Simulation summary

Compound  Space group  System  Method  Remark  Result
cubic W  Im-3m, cubic  Ru diffusion via vacancies, substitutional on the W site, paired with V_W  optB86b-vdW on r2SCAN geometries  the same calculation in r2SCAN missed its lab check on differences between solutes  activation energy for diffusion including vacancy formation, thermal equilibrium vacancies 4.43 eV; E_a for diffusion at constant c_v 1.15 eV
bare β-Si3N4(0001)  -  band of the antisymmetric Si-N stretch of N bonded to Hf and two Si (3 modes per cell) at the reacting site after the step HfCl4 → HfCl3* + Cl*, 1.5 nm² cell  rev-vdW-DF2  such values missed their lab check in r2SCAN+rVV10; the product may have lower forms  harmonic freq. (intensity-weighted avg.) 932 cm⁻¹